Calculated properties

We ran PBEsol on HSE06 geometries on Au on Si's site next to Sn on Si's site in diamond cubic Si (Fd-3m) (charge +1, spin 1, about C3v symmetry, nucleus: Au with 3 Si at 2.42 Å and 1 Sn at 2.70 Å, part of the defect and with the most spin) (remark: transition-metal guests' couplings missed their lab check; the ground state is unsure; the orbital term is left out, and may be large) and found that its isotropic ¹⁹⁷Au hyperfine coupling a is -12.6 MHz and its axial ¹⁹⁷Au hyperfine coupling b (A∥ = a + 2b) is -8.02 MHz.